## zinc-blende ZnS, lanthanum interstitial migration, path: the lowest for long-range travel, charge +3
r2SCAN meta-GGA results
remark: it may have changed its form; not checked against measurements
migration barrier at a hydrostatic volume change of -1.5%: 0.918 eV
migration barrier at +2% biaxial strain in the (001) plane in the most favourable orientation: 0.838 eV
migration barrier at +1% strain under uniaxial stress along [110] in the most favourable orientation: 0.873 eV

## cubic Sc2O3 [Ia-3], Ar migration by the interstitial mechanism, path: the lowest for long-range travel, charge 0
r2SCAN meta-GGA results
remark: not checked against measurements
migration barrier at a hydrostatic volume change of -1.5%: 2.759 eV
migration barrier at a hydrostatic volume change of +1.5%: 2.713 eV
migration barrier at -2% biaxial strain in the (001) plane in the most favourable orientation: 2.516 eV
migration barrier at +2% biaxial strain in the (001) plane in the most favourable orientation: 2.457 eV
migration barrier at -1% strain under uniaxial stress along [110] in the most favourable orientation: 2.711 eV
migration barrier at +1% strain under uniaxial stress along [110] in the most favourable orientation: 2.729 eV